At the r2SCAN+rVV10//rev-vdW-DF2 level, the reaction Mo((CH3)3CN)2(N(CH3)2)* → Mo((CH3)3CN)(N(CH3)2)* + (CH3)3CN* on Mo(110) (remark: this method puts whole depositions too far uphill) shows a reaction energy with each species adsorbed separately of -1.12 eV.